crystal, symmetry, system, theory, remark, result
KRb3Sr4As4, "I4mm, #107", -, r²SCAN+SOC, -, electron effective mass 0.25 electron masses
SnGeO4, I-4m2, at 10 GPa, GGA-PBEsol, -, volume 11.5 Å³ per atom
CaC2-type YC2, -, "+2% uniaxial strain along [110], other dimensions held", GGA-PBEsol, -, "density of states within about 0.2 eV of the Fermi level 0.255 states/eV per atom; mean Fermi velocity 9.290 10⁵ m/s; energy relative to the unstrained cell 3.610 meV/atom; uniaxial stress, positive in tension 4.160 GPa"
Ge7STe6, "R-3m, #166", -, optB88-vdW, doubtful: the gap is so narrow that the bands may be inverted, electron effective mass 0.03 electron masses
Y4AgZn, "P4/mmm, #123", -, MACE-MPA-0 (machine-learned potential), without LO-TO splitting, highest zone-center phonon 134 cm⁻¹
LiAlTe2, "I4/mcm, #140", -, DFT-LDA, -, formation energy -0.60 eV per atom
ZnIn2TiO6, R3, -, r²SCAN, -, lowest optical phonon at the zone centre (negative if imaginary) 96.07 cm⁻¹; mean electronic relative permittivity 4.830; long-wavelength refractive index (mean over directions) 2.198; birefringence (extraordinary less ordinary index) -0.114
CdGaAsS, "R3m, #160", -2% biaxial strain in the (0001) plane, GW (G0W0@HSE06), -, computed band gap 1.78 eV
RbCd3ZnPAs2, Pmm2, on the lattice of RbMg3ZnPAs2, r²SCANh, -, computed smallest direct gap 1.033 eV
Ag2GaAlO4, "P-6m2, #187", -, PET-OMAD-S+D3(BJ) (machine-learned potential), -, elastic constant C44 13.43 GPa; Poisson's ratio (Hill average) 0.356
V2Mn, "I4/mmm, #139", -, HISS, -, volume 11.9 Å³ per atom
K2HfTeO6, "Fm-3m, #225", -, r²SCAN+D3(BJ), -, computed band gap 3.32 eV